Calculations on AgBiF4 (I41/amd) with DFT (r2SCAN) yield a C11 of 110 GPa, a C12 of 67.2 GPa, a C13 of 64.5 GPa, a C33 of 139 GPa, a C44 of 22.8 GPa and a C66 of 17.9 GPa.

With DFT (r2SCAN), we obtain for HfRh5As (P4/mmm) a reflectivity for light of wavelength 450 nm of 60 %, a reflectivity for light of wavelength 550 nm of 53 %, a reflectivity for light of wavelength 633 nm of 51 % and a reflectivity for light of wavelength 650 nm of 50 %.

Calculations on Ag3ZrF8 (Pm-3m) with DFT (r2SCAN) yield a relative change in magnetic moment per unit volumetric strain, (dM/M)/(dV/V) of 0.06 and a K of 91.9 GPa.

With r2SCAN+U+rVV10, we obtain for (NH4)2VOF4·H2O (P21/c) a ΔE to next VB (same spin) of 0.00 eV and an absolute energy difference between the majority- and minority-spin VBMs of 2.64 eV.

With r2SCAN+rVV10, we obtain for Y4N3 (R-3m) a Re(ε) at 633 nm of -0.98 and an imaginary permittivity ε″ at 633 nm of 3.8.

Calculations on SrMgRh (I4/mmm) with DFT (r2SCAN) yield an imaginary part of the dielectric constant due to interband transitions at 3 eV of 8.9 and an imaginary part of the dielectric constant due to interband transitions at 5 eV of 2.5.

With r2SCAN+U+rVV10, we obtain for C6H10CoO6 (C2/c) a Bader volume averaged over Co sites of 9.2 Å³, a Bader volume averaged over H sites of 5.2 Å³, a Bader volume averaged over C sites of 8.3 Å³ and a Bader volume averaged over O sites of 14.3 Å³.

Calculations on (C2H6OS)(CH2Cl2) (P-1) with r2SCAN+rVV10 yield an electron density-of-states effective mass of 4.3 m₀, a CB effective density of states at 300 K of 2.2e+20 cm^-3, a ΔE to next CB of 0.25 eV, an effective mass of holes of 11 m₀, a m_h* (DOS) of 11 m₀ and a N_v at 300 K of 9.7e+20 cm^-3.